Calculated properties

compound, space group, case, method, remark, calculated band-gap energy [eV], expt.
Ga2LaO6Y, No. 123, -, r2SCAN, -, 3.57, -
tetragonal tin difluoride, -, "biaxial ε_∥ = +2%, (001) plane", LAK, -, 3.55, -
ordered Sn0.5Si0.5O2, No. 109, -, r2SCAN, -, 2.84, -
AlGaO4Zn, No. 74, "biaxial ε_∥ = -1.2%, (001) plane", PBEsol, -, 3.19, -
Be3CoMnZn3, No. 115, -, PBE, -, 0.00, -
SSe3SnZr, No. 156, -, GW (G₀W₀@PBE), "doubtful: the step to a band edge, which was taken from another method's bands, may not hold here", 0.95, -
O3Pb2SSr2, No. 42, "biaxial ε_∥ = +0.8%, (001) plane", r2SCAN+rVV10, -, 0.76, -
ordered Ta0.5Nb0.5Co3, No. 123, -2% uniaxial strain parallel to [100], LDA, -, 0.00, -
As2FePdSe2, No. 4, "[100], [010] shear strain component = +4.5%", GLLB-SC, -, 0.21, -
MgTi, R-3m, on the lattice of MgHf, r2SCAN, -, 0.00, -
SnGeO4, I-4m2, -, HSE06@PBE, -, 2.65, -
BiGeSbTe4, No. 12, -, PBE, -, 0.00, "BiGeSbTe4 (trigonal, R-3m): band gap 0.2 eV"
Cu2InSb, No. 123, at the lattice parameters of Ag2InSb, PBEsol, -, 0.00, -
beta-Ge3N4, P63/m, +1% uniaxial strain along [0001], HSE06@PBE, -, 3.23, -
LuNbO4, P2/c, -, PBEsol, -, 3.34, -
FeRu, No. 123, -, PW91+SOC, doubtful, 0.00, -